Computed values

*SiH3Br → *SiH2Br + *H over Mo(111) | harmonic transition-state theory on RPBE//rev-vdW-DF2 (remark: it probably has a faster way to split) | log10 of the forward rate coefficient in s⁻¹ at 200 °C: 12.8 | log10 of the forward rate coefficient in s⁻¹ at 300 °C: 12.8 | log10 of the forward rate coefficient in s⁻¹ at 400 °C: 12.9 | base-10 logarithm of the per-site reverse rate constant in s⁻¹ at 300 °C and unit coverages: 6.6 | log10 of the reaction probability per incident gas molecule at 300 °C: 0.0
the reaction CHNHC* → CHNC* + H* on Ru(10-11) | harmonic transition-state theory on RPBE//rev-vdW-DF2 | log10 of the forward rate coefficient in s⁻¹ at 200 °C: 3.4 | log10 of the forward rate coefficient in s⁻¹ at 300 °C: 5.2 | log10 of the forward rate coefficient in s⁻¹ at 400 °C: 6.4 | base-10 logarithm of the per-site reverse rate constant in s⁻¹ at 300 °C and unit coverages: 3.4
the reaction AlHF* → AlF* + H* on Rh(111) | harmonic transition-state theory on rev-vdW-DF2 (remark: this method missed its lab check on barriers; a bond is so stretched that an adsorbate may be little more than its pieces) | log10 of the forward rate coefficient in s⁻¹ at 200 °C: 13.0 | log10 of the forward rate coefficient in s⁻¹ at 300 °C: 13.1 | log10 of the forward rate coefficient in s⁻¹ at 400 °C: 13.1
the reaction CHCN* → CH* + CN* on Ni(111) | harmonic transition-state theory on rev-vdW-DF2 (remark: this method missed its lab check on barriers) | log10 of the forward rate coefficient in s⁻¹ at 200 °C: 5.2 | log10 of the forward rate coefficient in s⁻¹ at 300 °C: 6.6 | log10 of the forward rate coefficient in s⁻¹ at 400 °C: 7.6 | base-10 logarithm of the per-site reverse rate constant in s⁻¹ at 300 °C and unit coverages: 4.2
the reaction H2O* + F* → HF* + OH* on Ir(211) | harmonic transition-state theory on RPBE//rev-vdW-DF2 (remark: the saddle is mainly another motion than the bond's breaking) | log10 of the forward rate coefficient in s⁻¹ per surface site at 200 °C, for unit coverages of the reactants: 7.3 | log10 of the forward rate coefficient in s⁻¹ per surface site at 300 °C, for unit coverages of the reactants: 7.9 | log10 of the forward rate coefficient in s⁻¹ per surface site at 400 °C, for unit coverages of the reactants: 8.3 | base-10 logarithm of the per-site reverse rate constant in s⁻¹ at 300 °C and unit coverages: 8.2